Simulation summary

AgCu2AsTe4 in I-42m / r2SCAN+rVV10 / shear modulus: 18 GPa / Young's modulus: 50 GPa
WMo3 in Fm-3m, interstitial H / r²SCAN (remark: in a cell of 16 atoms) / binding energy of one added H atom: -0.58 eV / volume that one added H atom takes up: 3.0 Å³
BaNi4Sn12 in Im-3 / HSE06 / theoretical band gap: 0.00 eV
Mn3Ni9Ga3Al in Pm-3m / r²SCAN / largest atomic moment: 3.66 μB / magnetisation: 0.94 T / size of the spin polarisation at Fermi level: 42 % / lead of parallel spins over the best other order: 24 meV per magnetic atom
Ta2NbPd3 in Pmma, (111) slab / r²SCAN / surface energy: 2.36 J/m2
Bi4MgTe7 in P-3m1 / HSE06 / theoretical band gap: 0.99 eV
ScZr2Sb in P42/mmc, (110) slab / r2SCAN+rVV10 / surface energy: 1.54 J/m2
2H-WS2 in P63/mmc, I on S's site / the study of a defect (r2SCAN+rVV10, against HSE06's band edges) / defect's formation energy in mid-gap, under the growth that favours it: 2.43 eV
Tb4Ir7Ge6 in Im-3m, (110) surface / RPA, on RPBE's structures / adsorption energy of CO in the RPA: -1.84 eV
PtC6N4H12Cl2 in P-1 / r2SCAN+rVV10 / energy of formation: -0.13 eV/atom
Bi2ZnO5 in Pbca, Ag interstitial / the study of a defect in DD-RSH-CAM (with r2SCAN's lattice and size correction) / defect's donor level by DD-RSH-CAM, below the conduction-band bottom: 0.12 eV / defect's acceptor level by DD-RSH-CAM, above the valence-band top: 2.07 eV
Pb16RhTi15O48 in I4mm / r²SCAN / energy of formation: -2.44 eV/atom
Mn3Pd5 in Cmmm, neutral Mn vacancy / r²SCAN / change of the net moment by a vacancy: 5.14 μB
Y2HfO5 in Cmcm, Br interstitial / r2SCAN, against HSE06's band edges / defect's donor level, below the conduction-band bottom: 3.97 eV / defect's acceptor level, above the valence-band top: 1.81 eV / defect's deepest level, from the nearer band edge: 1.81 eV
orthorhombic MnAl6, compare: mixture / LDA against the same mixture relaxed again / energy in LDA above the mixture of its competing phases: -32 meV per atom
Al2SbAs in I-42d / r2SCAN+rVV10 / net moment: 0.00 μB/atom
ErPt2Cu in P4/mmm / r²SCAN / root-mean-square Fermi velocity: 7.91 10⁵ m/s / plasma frequency along a: 3.66 eV / plasma frequency along b: 3.66 eV / plasma frequency along c: 4.10 eV
Hf(CN2)2 in Pbcn / HSE06 / theoretical band gap: 3.86 eV
HoPd2In7 in I4/mmm, (116) slab / r²SCAN (remark: on (116), with the saddle 0.24 eV below the gas) / barrier to splitting gaseous H2S in r2SCAN: 0.00 eV
α-BiTaO4, (001) slab / r²SCAN / surface energy: 0.94 J/m2
Gd3RuO7 in Cmcm, (101) surface / r2SCAN+rVV10 / surface energy: 1.41 J/m2
Ge4SeS3 in P-1 / HSE06 / theoretical band gap: 1.63 eV
Hf2Se3S3 in Pm / G0W0 from r2SCAN (with r2SCAN's spin-orbit coupling added) / theoretical least direct gap by G0W0 with spin-orbit coupling: 1.60 eV / theoretical excess of the least direct gap over the band gap by G0W0 with spin-orbit coupling: 0.04 eV
Pt31HfS32 in Imm2 / r²SCAN / density: 10.00 g/cm³ / energy above competing phases: 42 meV/atom / cohesive energy: 4.89 eV/atom / states at Fermi level: 0.19 per eV per atom